Compound; System; Theory; Remark; Result
amorphous InGaZnO4; "O atom (bonded to 1 In, 1 Ga and 1 Zn; to 1 In, 1 Ga and 2 Zn without the defect; 3.28 Å from the defect) at an O vacancy (charge +2; the missing O was bonded to 1 In, 1 Ga and 2 Zn; nearest metals Ga at 2.0 Å, Zn at 2.1 Å, Zn at 2.2 Å, In at 2.4 Å and Ga at 3.5 Å)"; HSE06 on r2SCAN geometries; "such values missed their lab check; a learned potential made the glass"; quadrupole coupling C_Q of ¹⁷O 4.41 MHz
bixbyite indium sesquioxide; N incorporated on the O sublattice next to Ge incorporated on the In sublattice, charge +1, spin 1/2, on the In site with 6 O at a mean 2.18 Å, about C1 symmetry, nucleus: In with 6 O at 2.12 to 2.29 Å, 4.06 Å from the atom with the most spin; DD-PBE0 on HSE06 geometries; this charge is never the stable one; net spin on the atom (in its Voronoi cell) -0.001 electrons
amorphous indium gallium oxide (1:5 In:Ga) with one O replaced by F; O site, d(Ga–O) = 1.80, 1.85, 1.95 Å in the defect-free cell, E_F = E_CBM, chemical potentials from ½F2 and ½O2; DD-PBE0; "a learned potential made the glass; not checked against measurements; one site in one model"; "formation energy (charge +1) 0.54 eV; formation energy (charge -1) -0.20 eV"
aminated monoclinic HfO2(001) with 3.8 nm⁻² of bridging NH2 and 3.8 nm⁻² of bridging OH; etch step *Hf + *NH2 + HF(g) + H2O(g) → *Hf-F + H2O(g) + NH3(g) (HF turning NH2 into NH3, with H2O as the proton's relay), surface unit cell of 1.06 nm²; RPBE//r2SCAN+rVV10; "not checked against measurements; the surface is metastable, as it has a lower form"; "co-adsorption energy of both molecules before reaction (negative if bound) -0.22 eV; reaction energy (from the separated reactants to the separated products) -0.80 eV; reaction energy (from the separated reactants to the separated products, at the best site found) -1.26 eV; reaction energy (from the separated reactants to the adsorbed products, before desorption) -1.37 eV"